Simulation summary

Hf4NiB in P4/mcc was studied in DFT (r2SCAN), where its volume per atom equals 16.8 A^3/atom.
Within DFT (r2SCAN), Rh(NO2)3 in P63 is found to have a volume per atom of 14.3 A^3/atom.
Within r2SCAN+rVV10, AgHgBr3 in Cm is found to have a volume per atom of 27.7 A^3/atom.
Within r2SCAN+rVV10, LaMn2SnBi2 in P4/nmm is found to have a volume per atom of 25.3 A^3/atom.
CoPtGa2Te6 in P21/m was studied in r2SCAN+rVV10, where its volume per atom equals 26.7 A^3/atom.
Within r2SCAN+U, Cu3Cd2O5 in Cmmm is found to have a volume per atom of 11.6 A^3/atom.
Zr3Se5 in P21 was studied in r2SCAN+rVV10, where its volume per atom equals 24.1 A^3/atom.
Within DFT (r2SCAN), Y2CoVN4 in P-1 is found to have a volume per atom of 12.3 A^3/atom.
InMo2N3 in P-6m2 was studied in r2SCAN+rVV10, where its volume per atom equals 11.7 A^3/atom.
SrZr3CS5 in Amm2 was studied in DFT (r2SCAN), where its volume per atom equals 20.4 A^3/atom.
Within DFT (r2SCAN), Ba3ScInN4 in P-1 is found to have a volume per atom of 23.4 A^3/atom.
Within DFT (r2SCAN), LaMg2TaO6 in P21 is found to have a volume per atom of 11.8 A^3/atom.
Within r2SCAN+rVV10, Al2SnO5 in P-3m1 is found to have a volume per atom of 12.2 A^3/atom.
AgSiTe2 in P21/c was studied in r2SCAN+rVV10, where its volume per atom equals 30.8 A^3/atom.
Within DFT (r2SCAN), Sr2WO4S in P-1 is found to have a volume per atom of 18.7 A^3/atom.
AgZn3ScSe5 in Pm was studied in r2SCAN+rVV10, where its volume per atom equals 23.0 A^3/atom.